First-principles data

amorphous WO3 with 4.1 OH per nm² (a model of tungsten's native oxide), carrying the product of O-H* + Mo(NMe2)4 → O-Mo(NMe2)3* + HNMe2, reaction Mo(NMe2)3* + H2 → MoH(NMe2)2* + HNMe2, supercell area of 1.46 nm²
functional: r2SCAN+rVV10
remark: one patch of a glass that a learned potential made; the precursor's own reaction is doubtful
dTS(H–N) of the bond formed in the reaction: 1.38 Å
dTS(Mo–H) of the bond formed in the reaction: 1.91 Å
H-H distance at the transition state, for a bond that the reaction breaks: 1.01 Å
Mo–N separation at the saddle point for the bond that breaks: 2.06 Å
lower bound on the imaginary frequency of the transition state: 1240 1/cm
zero-point energy difference between the transition state and the separated reactants: 0.12 eV

bare TiN(100), reaction RuCpEt(CO)2 → C9H9O2Ru* + H* (by C-H scission, with the H going to the surface's N; RuCpEt(CO)2 = dicarbonyl(cyclopentadienyl)(ethyl)ruthenium), 1.16 nm² cell
functional: r2SCAN+rVV10
dTS(H–N) of the bond formed in the reaction: 1.31 Å
C–H separation at the saddle point for the bond that breaks: 1.45 Å
lower bound on the imaginary frequency of the transition state: 1332 1/cm

bare cubic TaN(100), distorted, reaction Hf(NEtMe)4 → C12H31HfN4* + H* (by C-H scission, with the H going to the surface's N; Hf(NEtMe)4 = tetrakis(ethylmethylamido)hafnium), 1.54 nm² cell
functional: r2SCAN+rVV10
remark: a structure isn't fully relaxed; the ideal slab's distortion is peculiar to this cell
dTS(H–N) of the bond formed in the reaction: 1.34 Å
C–H separation at the saddle point for the bond that breaks: 1.45 Å
lower bound on the imaginary frequency of the transition state: 1509 1/cm

2×1 reconstruction of Si(100) with one OH and one H coadsorbed on each dimer and OH at the same end of every dimer in a row, reaction O-H* + HfCp(NMe2)3 → O-Hf(C5H5)(NMe2)2* + HNMe2 (HfCp(NMe2)3 = (cyclopentadienyl)tris(dimethylamido)hafnium), supercell area of 1.18 nm²
functional: r2SCAN+rVV10
dTS(H–N) of the bond formed in the reaction: 1.34 Å
dTS(Hf–O) of the bond formed in the reaction: 3.57 Å
O–H separation at the saddle point for the bond that breaks: 1.16 Å
Hf–N separation at the saddle point for the bond that breaks: 2.17 Å
lower bound on the imaginary frequency of the transition state: 400 1/cm
zero-point energy difference between the transition state and the separated reactants: -0.03 eV